At the r2SCAN+rVV10 level, a rearranged configuration of a-Si3N4 with surface NH2 and NH after HCl adsorption at 3.4 molecules/nm² (1.16 nm² cell) (remark: a rebuilt layer, which a real surface needn't reach; one patch of a glass that a learned potential made) shows an avg. Bader partial charge, added H on 1 N of 0.43 e and an average H–N bond length of added H bonded to 1 N of 1.023 Å. According to r2SCAN+rVV10, the previously bare (111) facet of bixbyite-phase In2O3 on which O atoms at an areal density of 10.1 nm⁻² have each been replaced with 2 F (1.78 nm² cell) (remark: a rebuilt layer, which a real surface needn't reach) has an avg. Bader partial charge, added F on 3 In of -0.77 e and an average F–In bond length of added F bonded to 3 In of 2.247 Å. According to r2SCAN+rVV10, an AlN(10-10) slab with 4.3 HBr per nm² adsorbed on its originally bare surface (0.93 nm² cell) has an avg. Bader partial charge, added Br on 1 Al of -0.80 e and an average Br–Al bond length of added Br bonded to 1 Al of 2.310 Å. According to r2SCAN+rVV10, the rearranged fluorinated β-Ga2O3(010) surface (terminal and bridging F) at an adsorbed HF coverage of 0.7 nm⁻² (1.37 nm² cell) (remark: a rebuilt layer, which a real surface needn't reach) has an avg. Bader partial charge, added F on 1 Ga of -0.73 e and an average F–Ga bond length of added F bonded to 1 Ga of 1.777 Å. According to r2SCAN+rVV10, the Pt(111) surface carrying 15.0 adsorbed bromine atoms per nm², with no termination before adsorption (0.80 nm² cell) (remark: a rebuilt layer, which a real surface needn't reach; r2SCAN+rVV10's magnetism here may be an artefact) has an avg. Bader partial charge, added Br on 1 Pt of -0.23 e and an average Br–Pt bond length of added Br bonded to 1 Pt of 2.443 Å. At the r2SCAN+rVV10 level, the hydroxylated (-111) surface of monoclinic HfO2 (2.3 μ1-OH and 2.3 bridging OH per nm²) with 3.1 HF per nm² adsorbed (1.31 nm² cell) shows an avg. Bader partial charge, added F on 1 Hf of -0.78 e and an average F–Hf bond length of added F bonded to 1 Hf of 2.033 Å. According to r2SCAN+rVV10, initially bare Si0.5Ge0.5(100), with buckled dimers (p(2×2)), after adsorbing 9.8 Br per nm² (1.23 nm² cell) (remark: a rebuilt layer, which a real surface needn't reach; one random arrangement of the alloy) has an avg. Bader partial charge, added Br on 1 Si of -0.68 e and an average Br–Si bond length of added Br bonded to 1 Si of 2.220 Å. At the r2SCAN+rVV10 level, the Ir(111) surface carrying 3.9 adsorbed iodine atoms per nm², with no termination before adsorption (0.76 nm² cell) shows a mean q_Bader of added I (fcc hollow, bonded to 3 Ir) of -0.04 e and an average I-Ir bond length for added I at an fcc hollow site bonded to 3 Ir of 2.731 Å. According to r2SCAN+rVV10, (10-10)-oriented wurtzite ZnO with 6.0 HBr/nm² adsorbed on a previously adsorbate-free surface (1.34 nm² cell) (remark: a rebuilt layer, which a real surface needn't reach) has an avg. Bader partial charge, added Br on 1 Zn of -0.57 e and an average Br–Zn bond length of added Br bonded to 1 Zn of 2.350 Å. At the r2SCAN+rVV10 level, the Cu(110) surface carrying 2.8 adsorbed fluorine atoms per nm², with no termination before adsorption (0.72 nm² cell) shows an avg. Bader partial charge, added F on 2 Cu of -0.71 e and an average F–Cu bond length of added F bonded to 2 Cu of 1.925 Å. At the r2SCAN+rVV10 level, initially clean NiSi(010) (Pnma setting, b the shortest axis) after adsorption of 3.5 Br/nm² (1.13 nm² cell) (remark: a rebuilt layer, which a real surface needn't reach; the starting surface has a lower form) shows an avg. Bader partial charge, added Br on 1 Si of -0.65 e and an average Br–Si bond length of added Br bonded to 1 Si of 2.248 Å. At the r2SCAN+rVV10 level, α-quartz SiO2(0001) with 9.7 OH per nm² before adsorption, all in geminal Si(OH)2 pairs, after taking up 0.7 HCl per nm² (1.44 nm² cell) shows an avg. Bader partial charge, added Cl on 1 H of -0.44 e and an average Cl–H bond length of added Cl bonded to 1 H of 1.333 Å.